First-principles data

* Ag$_{2}$SiO$_{3}$ [P2$_{1}$2$_{1}$2$_{1}$], As dopant on a Si site ($\mathrm{As_{Si}}$), in equilibrium with the phases into which the crystal would decompose: r2SCAN with HSE06 band edges formation energy with Fermi level in mid gap 0.93 eV
* NbPtAu intermetallic [Cmcm]: DFT-r2SCAN field gradient Vzz (Pt) 1.88 ×10²¹ V/m², field gradient's asymmetry (Pt) 0.10
* amorphous Si70N30 at 2.268 g/cm³: DFT-r2SCAN (remark: a learned potential made the glass) static dielectric constant 12.547
* vanadium chromium platinum nitride (V$_{2}$CrPtN) [P4/mmm]: r2SCAN with spin–orbit coupling magnetic anisotropy constant -1.33 MJ/m³, magnetic anisotropy energy -0.17 meV per magnetic atom
* Ba3(PO4)2 [R-3m], S on O's site, site 6c at 0 0 0.33, in the growth that favours it most: r2SCAN with HSE06 band edges formation energy with Fermi level at valence band top (charge +1) -0.48 eV, formation energy with Fermi level at valence band top (charge 0) 0.77 eV
* cesium niobium bromide (CsNb$_{4}$Br$_{11}$) [Pmma], Te dopant on a Br site ($\mathrm{Te_{Br}}$), site 4j at 0.09 0.5 0.22: r2SCAN+rVV10 with HSE06 band edges transition level below conduction band (0/-1) 0.25 eV
* Sr2PtZn3Ge4 [P-4m2]: DFT-r2SCAN field gradient Vzz (Pt) -1.51 ×10²¹ V/m², field gradient's asymmetry (Pt) 0.00
* Ag3SnP7 [P21/m]: r2SCAN with spin–orbit coupling (remark: The undoped crystal's own electrons and holes change the coefficient by 10 μV/K or more up to 10¹⁸ per cm³ at 600 K and up to 10¹⁹ at 900 K, and the second set's often at heavier doping and lower temperature too. Those values hang on the gap, and on giving electrons and holes the same relaxation time. r2SCAN usually makes a gap too narrow. HSE06 gives these bands a gap of 1.09 eV) undoped conductivity over relaxation time (300 K) 3e-06 ×10¹⁸ per Ω m s
* K2Mn2Br7 [P-1]: DFT-HSE06 calculated least direct gap 0.73 eV
* RbPtOsO6 [Imma]: DFT-r2SCAN quadrupole coupling size (Os) 345 MHz, highest NQR line (Os) 184 MHz
* beta-Ga$_{2}$O$_{3}$, interstitial Pd atom ($\mathrm{Pd_{i}}$): r2SCAN with HSE06 band edges (remark: further charges may be stable) emission width at 300 K (hole capture at charge +1) 0.63 eV
* bismuth tin sulfide (Bi$_{2}$Sn$_{5}$S$_{8}$) [P-3m1]: HSE06 with spin–orbit coupling undoped Seebeck coefficient with scattering by density of states (900 K) 0 μV/K
* Sm$_{2}$Co(SO$_{4}$)$_{2}$(TeO$_{3}$)$_{2}$ [P-1], at 300 K: r2SCAN+U frequency below which heat is carried in 100 nm grains (50%) 48 cm-1, frequency below which heat is carried in 100 nm grains (90%) 189 cm-1
* yttrium gold antimonide (YAuSb$_{2}$) [P4/nmm]: DFT-r2SCAN field gradient Vzz (Au) -0.66 ×10²¹ V/m², field gradient's asymmetry (Au) 0.00, quadrupole coupling size (Au) 8.70 MHz, highest NQR line (Au) 4.35 MHz
* La3Ni8Rh [R-3m]: r2SCAN with spin–orbit coupling magnetic anisotropy constant 0.12 MJ/m³, magnetic anisotropy energy 0.017 meV per magnetic atom
* Sr$_{3}$Fe(CN)$_{3}$ [P-3]: DFT-r2SCAN mean Bader charge (Sr) 1.53 e, mean Bader charge (Fe) 0.24 e, mean Bader charge (C) 0.08 e, mean Bader charge (N) -1.69 e